Q: What does SOGGA give for the (110) surface of Ti2CoZn (space group P4/mmm) (8.5 Å film)?
A: The density of states N(E) averaged over approximately EF ± 0.2 eV is 1.036 states/eV per atom, the DOS spin polarization near EF is 19.93 % and the max. atomic spin moment ms is 0.897 μ_B.

Q: What does DFT-HSE06 give for VNbC (space group C2/m)?
A: The density of states N(E) averaged over approximately EF ± 0.4 eV is 0.323 states/eV per atom.

Q: What does r2SCAN+SOC give for the point defect P_Si (site 4 of 4) in WSi4C5 (space group R3m) (1 in 16) (remark: doubtful: the cells may differ in a second way, such as a distortion that only some of them made, so their differences needn't come from the stated change)?
A: The density of states N(E) averaged over approximately EF ± 0.4 eV is 0.207 states/eV per atom.

Task: estimate the DFT (LDA) result for a (10-10)-oriented Mg3Ca4 surface (space group R-3) (8.6 Å film) (remark: doubtful: it includes the strain energy of another functional's geometry).
Answer: γ_surf 0.80 J/m^2

Q: What does DFT-r2SCAN give for the neutral point defect O_i in IrAg2F6 (space group P-31m) (27-atom cell, from the pure elements) (remark: doubtful)?
A: The formation energy E_f is -0.20 eV.

Task: estimate the DFT-r2SCAN result for a (101)-oriented Ir4Sc2Mg2B surface (space group I4/mmm) (9.4 Å film).
Answer: γ_surf 1.65 J/m^2

Task: estimate the PET-OMAD-S (machine-learned potential) result for a (100)-oriented RhWNb6 surface (space group I4/mmm) (6.8 Å film).
Answer: γ_surf 2.33 J/m^2

Task: estimate the DFT-r2SCAN result for Al3GaP4 (space group Amm2).
Answer: calculated widest DOS gap near the Fermi level EF 1.908 eV and calculated energy gap between occupied and unoccupied states 1.908 eV

Task: estimate the DFT-PBEsol result for AlY4Cl5 (space group C2/m).
Answer: E_f -1.62 eV/atom

Task: estimate the DFT-HSE06 result for Zn2AgAu2Sr (space group P-3m1) (remark: doubtful).
Answer: density of states N(E) averaged over approximately EF ± 0.4 eV 0.355 states/eV per atom

Q: What does optPBE-vdW give for BaPtTeO6 (space group P312) (remark: doubtful: it includes the strain energy of another functional's geometry)?
A: The E_f is -1.56 eV/atom.

Task: estimate the DFT-HSE06 result for Mn2SbVO6 (space group P21/c) (remark: not the ground state).
Answer: E_f -1.97 eV/atom

Q: What does HISS give for a (11-20)-oriented RhNbBaO6 surface (space group P312) (7.9 Å film)?
A: The calculated bandgap is 2.17 eV.

Q: What does DFT-r2SCAN give for a (100)-oriented MnCu2SiS4 surface (space group I-42m) (7.9 Å film)?
A: The net spin moment is 0.62 Bohr magnetons per atom.

Q: What does rVV10 give for a nanosheet of Sn2S3Se (space group P-1) (1 layer)?
A: The cleavage energy is 0.32 J/m^2.

Task: estimate the DFT-HSE06 result for a (001)-oriented SnNi2As surface (space group Pmmn) (6.5 Å film) (remark: doubtful).
Answer: density of states N(E) averaged over approximately EF ± 0.2 eV 0.341 states/eV per atom

Task: estimate the DFT-PBEsol result for Ga substituting for Al (site 1 of 2) in Nb12MoAl3 (space group Pmmm) (1 in 6).
Answer: substitution energy E_sub -0.14 eV

Q: What does DFT (LDA) give for Ag substituting for Zn (site 2 of 3) in Ca2Pt3PdZn4 (space group C222) (1 in 12)?
A: The density of states N(E) averaged over approximately EF ± 0.4 eV is 0.288 states/eV per atom.

Task: estimate the rVV10+SOC result for BaSr2RhO5 (space group Immm).
Answer: net spin moment 0.00 Bohr magnetons per atom

Task: estimate the DFT-PBEsol result for TiZrN2H2 (space group P4mm).
Answer: E_mix (ref. ZrNH and TiNH, both P4/nmm) 26.74 meV per atom

Task: estimate the DFT-r2SCAN result for the neutral point defect V_Ca in Rh7ScCa2P3 (space group I-4m2) (26-atom cell, from the pure elements).
Answer: formation energy E_f 4.03 eV

Task: estimate the DFT-r2SCAN result for a (100)-oriented CuCs2BrCl6 surface (space group I4/mmm) (3.7 Å film).
Answer: electron affinity 6.07 eV

Q: What does DFT-PBEsol give for IrMgGe (space group P4/nmm)?
A: The min. optical phonon freq. at Γ (imag. as negative) is 96.44 cm-1.

Task: estimate the r2SCAN+D3(BJ) result for a (11-20)-oriented PtSrO3 surface (space group R-3) (11.1 Å film).
Answer: electron affinity 3.81 eV